Au1 Ba2 Cu1 O2 in R-3m was studied in DFT-HSE06, where its calculated min. direct gap equals 2.62 eV.